LAK on r2SCAN geometries run on amorphous InGaZnO4 (cooled at 270 K/ps), Zn atom (bonded to 6 O; 3.65 Å from the defect) at interstitial H (charge -1; as H on metal; nearest metals Zn at 1.7 Å, In at 1.9 Å, Zn at 2.6 Å, Ga at 2.8 Å and Ga at 3.0 Å) (remark: such values missed their lab check; a learned potential made the glass; usually not the lowest form at this charge) finished: ⁶⁷Zn quadrupolar coupling constant C_Q = -23.7 MHz